Q: What does SevenNet-0+D3(BJ) (machine-learned potential) give for Ba2Al3GaO8 (space group P3, trigonal) (remark: doubtful: the cell and its end members may not have kept one structure)?
A: The ΔE_mix vs. P6322 BaAl2O4 and P6322 BaGa2O4 is 1.461 meV/atom.

Q: What does WC give for Ba2AlGa3O8 (space group P3, trigonal) (remark: doubtful: it includes the strain energy of another functional's geometry)?
A: The ΔE_mix vs. P6322 BaAl2O4 and P6322 BaGa2O4 is 2.746 meV/atom.